First-principles data

We ran HSE on ZrPtGe in F-43m and found that its calculated band gap is 1.55 eV. We ran rev-vdW-DF2 on ordered Cd0.75Zn0.25Te in P3m1 and found that its stiffness matrix element C13 is 25.58 GPa, its stiffness matrix element C33 is 70.25 GPa and its stiffness matrix element C44 is 11.67 GPa. We ran SevenNet-l3i5 (machine-learned potential) on Al1 Te8 V4 in F-43m and found that its bulk modulus K is 43 GPa. When Cr2 In1 O8 V1 in C2/m is calculated with PBE+U, the V/N is 16.1 Å3/atom. When Ge1 Re1 Ti1 in P-62m is calculated with r²SCAN, the unit cell dimension a is 6.903 Å, the unit cell dimension c is 3.273 Å, the ρ_calc is 11.31 g/cm^3, the mean distance to the closest neighbouring atom is 2.551 Å, the shortest Re–X distance (X in the first shell) is 2.457 Å and the maximum first-shell bond length around rhenium is 2.568 Å. When ordered Si0.5Ge0.25Sn0.25 in R3m ([11-20], [0001] shear strain component = +4.5%) is calculated with GGA-PBEsol, the DOS near E_F (about ±0.2 eV) is 0.078 states/eV per atom, the strain energy is 5.665 meV/atom and the shearing stress is 1.667 GPa. When Cu1 Li1 O2 in P3m1 ([11-20], [0001] shear strain component = +1.8%) is calculated with GGA-PBEsol, the DOS near E_F (about ±0.2 eV) is 1.109 states/eV per atom and the average Fermi velocity is 1.265 10⁵ m/s. We ran WC on AgCuHgI4 in P222 and found that its direction-averaged hole mass m_h (harmonic mean) is 0.522 m₀. When FeVO4-II (in the FePO4 lattice) is calculated with GGA-PBE (remark: doubtful: the average over energy may be far from the value at the Fermi level itself, and can even change the other way), the DOS near E_F (about ±0.4 eV) is 0.419 states/eV per atom and the DOS spin polarization near E_F is -33.22 %. When Al2Ge4O11 in P-1 (+1% uniaxial strain along [010]) is calculated with HSE06@PBE, the calculated min. direct gap is 4.209 eV. We ran MACE-MPA-0+D3(BJ) (machine-learned potential) on O6 Sn5 Zn1 in Cm and found that its E_f is -1.42 eV/atom. When Hf1 O4 Si1 in P-4m2 is calculated with r²SCAN, the calculated min. direct gap is 3.176 eV. We ran GFN1-xTB (tight binding) on Al1 As4 Ga4 Sb1 in Imm2 (uniaxially strained by -2.4% along [001]) and found that its V/N is 24.4 Å3/atom. We ran GGA-PBEsol on δ-CsPbI3 in Pnma and found that its calculated min. direct gap is 2.430 eV. When Al2 Ga1 In1 Sb4 in P-4m2 is calculated with GGA-PBE, the stiffness matrix element C33 is 69.22 GPa, the stiffness matrix element C44 is 32.71 GPa, the Poisson's ratio ν_H in the Hill approximation is 0.256, the Vickers hardness H_V from an empirical formula is 3.952 GPa, the longitudinal sound velocity v_l (polycrystalline) is 4.092 km s⁻¹ and the polycrystalline shear wave velocity is 2.342 km s⁻¹. When LiNbO3-type ZnGeO3 in R3c is calculated with TPSS, the conduction-band effective mass is 0.21 m₀.